| Formula | Space group | Case | Functional | Remark | Result |
|---|---|---|---|---|---|
| HN(CH₃)₂(a) → CH₃NHCH₂(a) + H(a) on the Mo(110) facet | - | - | optB88-vdW//rev-vdW-DF2 | the same calculation in rev-vdW-DF2 missed its lab check | activation energy from the adsorbed reactant 0.70 eV; transition-state energy referenced to the vapour-phase reactant -0.65 eV |
| gas-phase dissociation n-C5H12⁺ → CH3CH2CHCH2CH3 + H⁺ | - | parent molecule: pentane | ωB97M-V//ωB97X-D3(BJ) | not checked against measurements | E_diss at 0 K 7.60 eV |
| C₂H₂ on the bare copper (111) surface | - | coverage 1.14 per nm², intact | RPBE | - | closest bonding distance of adsorbate C to surface Cu 2.05 angstrom |
| added boron atom in amorphous Ta₂N | - | mean over cells | r²SCAN on a learned potential's geometries | an unconverged hop may be higher; a learned potential made the glass | mean hop length along the easiest endless path 1.5 Å |
| the reaction Rh(acac)(CO)* → Rh(CO)* + acac* on Rh(111) | - | acac: acetylacetonate | r²SCAN+rVV10//rev-vdW-DF2 | this method puts whole depositions too far uphill; the slab's lower magnetic state isn't used | reaction energy with each species adsorbed separately 0.48 eV |
| 3C-SiC | F-43m | B atom occupying a C lattice site (B_C), in its lowest form at each charge | DD-r²SCAN | not checked against measurements | Ω_rel for q = -1 with EF at the valence-band maximum 5.4 Å³; charge-state -1 relaxation volume, Fermi level pinned to the conduction band edge 5.7 Å³; linear strain dependence of the formation energy under in-plane biaxial tension on (001), defect charge -1, Fermi level pinned at the valence band edge -106 meV/%; slope of defect formation energy vs. tensile strain, uniaxial stress along [110], charge -1, Fermi level at the valence band edge -56 meV/% |
| single-layer NbOCl₂ with the NbOI₂-type structure | - | at -2% strain along the halogen-bridged axis with the other axis held, relaxed from a polar start | DFT (LDA) | not checked against measurements | lattice constant along the metal-oxygen chain axis 3.821 Å; lattice constant along the halogen-bridged axis 6.459 Å; thickness measured from the bottom atomic plane to the top atomic plane 3.87 angstrom; metal dimerization (long minus short metal-metal distance across the halogen bridges) 0.706 Å; 2D polarization (in-plane) 89 pC/m; Z_eff per metal atom over its polar displacement 10.7 e |
| rutile TiO₂ with 2 Ti replaced by Al and 1 oxygen vacancy in a supercell of 16 formula units | - | lowest arrangement found, (110) film strained 50% of the way to the lattice of RuO2, space group Cm | HSE06 on r²SCAN+rVV10 geometries | not checked against measurements; the rutile cell can't hold a distortion that may lower it; for one orientation of the dopants | theoretical Eg 3.6 eV |
| Si(111), with one H on each top Si atom | - | etch step (*Si)SiF3 + HF(g) + H2O(g) → *SiH + H2O(g) + SiF4(g) (HF breaking the last Si-Si back bond, with H2O as the proton's relay), 1.15 nm² cell | rev-vdW-DF2//r²SCAN+rVV10 | r2SCAN+rVV10 missed its lab check on barriers; a lower path may exist | Ea (from the adsorbed state) 1.52 eV; saddle-point energy relative to the separated-reactant asymptote 0.76 eV; reverse activation barrier with respect to the adsorbed final state 2.08 eV |
| rock salt TiC | Fm-3m | Sb atom occupying a Ti lattice site (Sb_Ti) | DFT (PBEsol) | not checked against measurements | change in defect formation energy at -1.5% volumetric strain under hydrostatic deformation 153 meV; change in defect formation energy at +1.5% volumetric strain under hydrostatic deformation -150 meV; change in defect formation energy at -2% biaxial strain in the (001) plane 327 meV; change in defect formation energy at +2% biaxial strain in the (001) plane -307 meV; ΔE^f (σ ∥ [100], ε = -1%) 65 meV; ΔE^f (σ ∥ [100], ε = +1%) -63 meV |
| bare Cu2O(111) | - | ordered monolayer of the carboxylic acid C3H6O2 (R-COOH → RCOO* + H*, R = ethyl, H* on a surface anion), 3.23 molecules per nm², 1 per cell | r²SCAN+rVV10 on rev-vdW-DF2 geometries | not checked against measurements; a non-stoichiometric surface may be more stable; protons moved, so the layer isn't quite the equation's product; includes a rearrangement of the surface | energy change per molecule on reaction of the gas with the uncoated surface (negative if energy is released) -1.78 eV |
| amorphous SiO₂ with a surface Si-CH₃ density of 4.1 nm⁻² | - | surface Si atom (bonded to 3 O, and to O of the adsorbate; 2.0 Å below the adsorbate-free surface's top heavy atom) beside reacted HCOOH (turned into C2H5O2 (with CH3 from the slab, on Si)), coverage 0.69 per nm² | r²SCAN on r²SCAN+rVV10 geometries | one small patch, and a learned potential made the glass; other products may be lower | Si Bader charge (ground state) 3.23 e; final-state Bader charge of Si, including the core-hole charge 3.48 e |
| Nb(110) slab with a single Hf-for-Nb substitution at 4.6 Å depth | - | - | rev-vdW-DF2 | this method missed its lab check on pure metals | substitution energy E_sub (Hf on the Nb site, elemental solid reference states) 0.22 eV |
| amorphous HfO2 with 6.7 OH per nm² | - | reaction O-[C5H13O2Si]* + MoO2Cl2 → O-MoOCl2(O[C5H13O2Si])* at a full inhibitor layer of trimethoxy(propyl)silane (bound by Si(nPr)(OMe)3 + H* → SiC5H13O2* + CH4O; 2.5 per nm²), 1.19 nm² cell, gas at 10 Pa | transition-state theory on HSE06-D3(BJ)//r²SCAN+rVV10 | not checked against measurements; an unconfirmed saddle; one patch of a glass that a learned potential made; with estimated vibrations | log10(k/s⁻¹) from the adsorbed state at 400 °C 3.2 |
| single Ta adatom on the Ru(0001) surface | - | - | RPBE | the same calculation in r2SCAN+rVV10 missed its lab check on barriers | hopping diffusion barrier E_hop along the lowest-barrier direction 0.507 eV |
| amorphous LaAlO₃ network | - | reaction La-O + NH3 → La-NH2 + H-O of one molecule with one La-O bond, at one 2.28 Å bond picked for a low transition state, with the attacked La bonded to 6 O, and the leaving O to 3 La at angles of 103° and 114° to the bond | rev-vdW-DF2 on r²SCAN+rVV10 geometries | the same calculation in r2SCAN+rVV10 missed its lab check on reaction energies; a learned potential made the glass; other bonds change too; the search is unsure in glasses with a metal; the attacked bond doesn't fully break | overall reaction energy from the free gas molecule and guest-free glass to the product (negative if downhill) -0.23 eV |
| CH₃CCH₃ adsorbed on the Co/Si-terminated CoSi(100) surface | - | - | optB88-vdW//rev-vdW-DF2 | the same calculation in rev-vdW-DF2 missed its lab check | formation energy (reference species: CH₄(g), H₂(g)) 1.86 eV |
| a 5-atom Fe cluster on bare TiN(100) | - | lowest heaped or upright form | r²SCAN+rVV10 | its magnetic state differs between methods | shortest Fe-Fe bond length in the cluster 2.39 angstrom; shortest distance to a surface N atom 1.93 angstrom; Σq_Bader over the cluster atoms 0.28 e; net spin magnetisation of the cluster by Hirshfeld partitioning 15.7 μ_B; cluster–support adhesion energy, E_adh (gas-phase cluster fixed in the adsorbed geometry as reference, positive for binding) 7.07 eV |
| amorphous form of InGaZnO₄ | - | Ga atom (bonded to 4 O; 2.36 Å from the defect) at an O vacancy (charge +2; the missing O was bonded to 1 In, 1 Ga and 2 Zn; nearest metals Zn at 1.9 Å, Ga at 2.4 Å, Zn at 2.5 Å, In at 2.6 Å and Ga at 3.4 Å) | DFT (r2SCAN) | such values missed their lab check; a learned potential made the glass; includes a lasting rearrangement of the glass | C_Q (e²qQ/h) of ⁷¹Ga 18.3 MHz; EFG asymmetry parameter η 0.64 |
| [HfF₄(H₂O)₂] in aqueous solution | - | octahedral, singlet | B3LYP-D4/C-PCM with 12 explicit outer waters | - | ⟨d(Hf–F)⟩ 1.998 angstrom; mean Hf–O(water) bond distance 2.224 angstrom; number of hydrogen bonds accepted from the solute by outer-shell water molecules 4; number of hydrogen bonds accepted from outer-sphere water molecules 3 |
| the gas-phase dissociative ionization e⁻ + Co(CO)2(NO)(CNMe) → Co(CO)2(CNMe) + NO⁺ + 2 e⁻ | - | CNMe: methyl isocyanide | B2GP-PLYP-D3(BJ)//ωB97X-D3(BJ) | not checked against measurements; spin-contaminated | thermochemical onset at 0 K 11.27 eV |
| amorphous Al₂O₃ with 7.2 OH per 100 Å² of surface | - | reaction O-H* + AlMe2(OiPr) → O-AlMe2* + iPrOH (AlMe2(OiPr) = isopropoxodimethylaluminium), 1.11 nm² cell, gas at 10 Pa | transition-state theory on optB88-vdW//r²SCAN+rVV10 | r2SCAN+rVV10 missed its lab check on sticking probabilities; an unconfirmed saddle; includes a surface proton's move; one patch of a glass that a learned potential made; the slab has a lower form; with estimated vibrations | Arrhenius parameter Ea for the rate constant from the adsorbed state at 250 °C 0.18 eV; log10(k/s⁻¹) from the adsorbed state at 250 °C 12.0; lg(k_rev/s⁻¹), T = 250 °C 12.6 |
| wurtzite AlN doped with Hf (18.8% of cation sites), charge-compensated by cation vacancies (6.25% of cation sites) | - | stress-free, one quasi-random Al36Hf9N48 cell | DFT (PBEsol) | the same calculation in r2SCAN+rVV10 missed its lab check | piezoelectric coupling coefficient kt^2 22.9 % |
| polar orthorhombic (Pca21) Hf0.5Zr0.5O2 with Gd on 6.25% of the cation sites and compensating vacancies on 1.56% of the O sites | - | (001) film at 0% biaxial strain, one quasi-random Hf15Zr15Gd2O63 cell, uniform polarization reversal through the tetragonal structure | DFT (PBEsol) | not checked against measurements | ΔEsw (switching barrier) 47.1 meV per formula unit; energy of the switched state referenced to the as-built state, dopants staying on the same sites 19.4 meV per formula unit; Psp (half the switching charge along c) 49.0 μC cm⁻² |